We ran r2SCAN on an O atom (bonded to 2 In and 2 Zn; 2.81 Å from the defect) at an O vacancy holding one H (charge -1; as H on metal; the missing O was bonded to 3 In and 1 Ga; nearest metals Ga at 1.5 Å, Zn at 1.9 Å, Ga at 2.2 Å, Zn at 3.2 Å and Ga at 3.3 Å) in InGaZnO₄ (amorphous) (remark: not checked against measurements; a learned potential made the glass; metals trap two of the electrons, and in HSE06 such forms are almost never as stable as charge +1; without the cell's charged background, about 0.2 eV higher per unit of positive charge; with the core hole its sign may differ) and found that its initial-state O 1s binding-energy shift (relative to its element's mean in the defect-free film) is -0.62 eV and its initial-state O 1s binding-energy shift (relative to the same atom without the defect) is -0.06 eV.
We ran r2SCAN on an O atom (bonded to 2 Ga and 1 Zn; 3.72 Å from the defect) (the lower in shift of 2 such) at interstitial H (charge +1; as a hydroxyl; nearest metals Zn at 2.4 Å, Zn at 2.6 Å, Zn at 2.9 Å, In at 2.9 Å and In at 3.4 Å) in amorphous In-Ga-Zn oxide (In:Ga:Zn = 1:1:2) (remark: not checked against measurements; a learned potential made the glass; without the cell's charged background, about 0.2 eV higher per unit of positive charge; with the core hole its sign may differ) and found that its initial-state O 1s binding-energy shift (relative to its element's mean in the defect-free film) is -0.18 eV and its initial-state O 1s binding-energy shift (relative to the same atom without the defect) is 0.18 eV.
When an O atom (bonded to 1 In and 3 Zn; 3.04 Å from the defect) at interstitial H (charge +1; as a hydroxyl; nearest metals Zn at 2.1 Å, Zn at 2.4 Å, In at 2.6 Å, In at 2.7 Å and Zn at 2.7 Å) in amorphous oxide of In and Zn in the atomic ratio 1:3 is calculated with r2SCAN (remark: not checked against measurements; a learned potential made the glass; includes a lasting rearrangement of the glass; without the cell's charged background, about 0.2 eV higher per unit of positive charge; with the core hole its sign may differ), the initial-state O 1s binding-energy shift (relative to its element's mean in the defect-free film) is 0.35 eV and the initial-state O 1s binding-energy shift (relative to the same atom without the defect) is -0.09 eV.
We ran r2SCAN on an O atom (bonded to 3 In; 3.19 Å from the defect) at an O vacancy (charge 0; the missing O was bonded to 2 In and 1 Zn; nearest metals In at 1.7 Å, In at 1.9 Å, Zn at 2.1 Å, In at 3.4 Å and In at 3.5 Å) in amorphous 10:1:1 indium-gallium-zinc oxide (remark: not checked against measurements; a learned potential made the glass; it may ionize in a larger cell; with the core hole its sign may differ) and found that its initial-state O 1s binding-energy shift (relative to its element's mean in the defect-free film) is -0.79 eV and its initial-state O 1s binding-energy shift (relative to the same atom without the defect) is -0.05 eV.
When an O atom (bonded to 1 In, 1 Ga and 1 Zn; 3.95 Å from the defect) at interstitial H (charge +1; as a hydroxyl; nearest metals Ga at 2.4 Å, Ga at 2.7 Å, In at 2.8 Å, Ga at 3.1 Å and Ga at 3.4 Å) in amorphous 3:2:1 indium-gallium-zinc oxide is calculated with r2SCAN (remark: not checked against measurements; a learned potential made the glass; without the cell's charged background, about 0.2 eV higher per unit of positive charge; with the core hole its sign may differ), the initial-state O 1s binding-energy shift (relative to its element's mean in the defect-free film) is -0.66 eV and the initial-state O 1s binding-energy shift (relative to the same atom without the defect) is 0.08 eV.
When an O atom (bonded to 2 In, 1 Ga and 1 Zn; 3.94 Å from the defect) at an O vacancy (charge 0; the missing O was bonded to 4 In; nearest metals In at 1.7 Å, In at 2.1 Å, In at 2.2 Å, In at 2.4 Å and Ga at 3.4 Å) in amorphous 3:1:2 indium-gallium-zinc oxide is calculated with r2SCAN (remark: not checked against measurements; a learned potential made the glass; includes a lasting rearrangement of the glass; with the core hole its sign may differ), the initial-state O 1s binding-energy shift (relative to its element's mean in the defect-free film) is 0.00 eV and the initial-state O 1s binding-energy shift (relative to the same atom without the defect) is -0.07 eV.
We ran r2SCAN on an O atom (of a hydroxyl; neighbours Zn at 1.98 Å (which has 4 O), In at 2.16 Å (5 O); H at 0.983 Å; 0.98 Å from the defect) at interstitial H (charge -1; as a hydroxyl; nearest metals In at 2.5 Å, Zn at 2.5 Å, In at 2.9 Å, Zn at 3.0 Å and In at 3.2 Å) in amorphous 2:2:1 indium-gallium-zinc oxide (remark: not checked against measurements; a learned potential made the glass; metals trap two of the electrons, and in HSE06 such forms are almost never as stable as charge +1; includes a lasting rearrangement of the glass; without the cell's charged background, about 0.2 eV higher per unit of positive charge; with the core hole its sign may differ) and found that its initial-state O 1s binding-energy shift (relative to its element's mean in the defect-free film) is 0.16 eV and its initial-state O 1s binding-energy shift (relative to the same atom without the defect) is -0.13 eV.
We ran r2SCAN on an O atom (bonded to 1 In and 2 Ga; 3.88 Å from the defect) at interstitial H (charge -1; as a hydroxyl; nearest metals Ga at 2.5 Å, In at 2.6 Å, Ga at 2.7 Å, Ga at 3.0 Å and Ga at 3.1 Å) in amorphous oxide of In and Ga in the atomic ratio 1:5 (remark: not checked against measurements; a learned potential made the glass; metals trap two of the electrons, and in HSE06 such forms are almost never as stable as charge +1; without the cell's charged background, about 0.2 eV higher per unit of positive charge; with the core hole its sign may differ) and found that its initial-state O 1s binding-energy shift (relative to its element's mean in the defect-free film) is -0.13 eV and its initial-state O 1s binding-energy shift (relative to the same atom without the defect) is -0.02 eV.